[PW6B95-D3(BJ)//ωB97X-D3(BJ)] reactant complex (RC) for the abstraction MoCl4(g) + SiH3(g) → MoCl3(g) + SiH3Cl(g), quartet spin state (remark: not checked against measurements): H(298 K) − ΣH(free reactants, 298 K) = -62.5 kJ/mol